According to optB88-vdW, TiV2NbO8 (space group Immm, No. 71) has a net magnetic moment of 0.25 μB per atom.